First-principles data

## Sc2GeO5 (C2/c), neutral O vacancy (site 7 of 8), 48-atom cell, from the pure elements
optB88-vdW results
remark: doubtful: it includes the strain energy of another functional's geometry
formation energy: 7.0 eV

## intermetallic RhCu5 (#65), neutral rhodium monovacancy (VRh), supercell size: 36 atoms, chemical potential limit: Cu-rich
PET-OMat-S (machine-learned potential) results
formation energy: 1.1 eV

## In2Ga2Se3Te, neutral selenium monovacancy (VSe) (site 3 of 3) in a sheet, 32 atoms per supercell, pure elements as reference
PET-MAD-S 1.6 (machine-learned potential) results
formation energy: 2.3 eV

## Cs2TaOCl5 (#107), neutral cesium monovacancy (VCs), 36 atoms per supercell, pure elements as reference
SOGGA11 results
remark: doubtful: it includes the strain energy of another functional's geometry
formation energy: 4.4 eV

## In2Ga4N5As (#143), neutral nitrogen monovacancy (VN) (next to 4 Ga), 36 atoms per supercell, pure elements as reference
r2SCAN results
formation energy: 3.6 eV

## CaRhN (P42/mmc), neutral C interstitial, 24-atom cell, from the pure elements
vdW-DF3-opt1 results
remark: doubtful: it includes the strain energy of another functional's geometry
formation energy: 1.7 eV

## MgAg2AsS4 (I-4), neutral As vacancy, 32-atom cell, from the pure elements
PBEsol results
formation energy: 2.0 eV

## palladium zirconium molybdenum selenide PdZrMoSe6 (#8), neutral palladium self-interstitial (Pd_i), 27 atoms per supercell, pure elements as reference
r2SCAN+rVV10 results
formation energy: -0.1 eV

## tantalum niobium chromium nitride Ta2NbCr5N4 (#99), neutral chromium monovacancy (VCr) (site 3 of 5), 48 atoms per supercell, pure elements as reference
optPBE-vdW results
remark: doubtful: it includes the strain energy of another functional's geometry
formation energy: 2.7 eV

## hafnium titanium vanadium nitride Hf2Ti2VN5 (#166), neutral nitrogen monovacancy (v_N) (next to 3 Ti and 3 V), 40 atoms per supercell, pure elements as reference
HSE06 results
remark: doubtful: it includes the strain energy of another functional's geometry
formation energy: 1.5 eV

## Pt2Cu (P-1), neutral Cu vacancy (next to 2 Cu and 10 Pt), 36-atom cell, Pt-rich
PBEsol results
formation energy: 1.1 eV

## palladium silver antimonide Pd6AgSb (#123), neutral silver monovacancy (VAg), 32 atoms per supercell, pure elements as reference
r2SCAN+rVV10 results
remark: doubtful: it includes the strain energy of another functional's geometry
formation energy: 1.8 eV

## Ac2MnNiO6 (C2/m), neutral Ni vacancy, 40-atom cell, from the pure elements
BEEF-vdW results
remark: doubtful: it includes the strain energy of another functional's geometry
formation energy: 2.0 eV

## Cd2SnS2Se (#156), neutral antisite selenium on the sulfur sublattice (SeS) (next to 6 Cd), 24 atoms per supercell, pure elements as reference
vdW-DF2 results
remark: doubtful: it includes the strain energy of another functional's geometry
formation energy: 0.6 eV

## beryllium mercury telluride Be2Hg5Te7 (#8), neutral mercury monovacancy (VHg) (site 4 of 5), 42 atoms per supercell, pure elements as reference
r2SCAN results
formation energy: 1.0 eV

## HfSi2O6 (#15), neutral antisite silicon on the hafnium sublattice (SiHf), 36 atoms per supercell, pure elements as reference
r2SCAN+rVV10 results
formation energy: 4.5 eV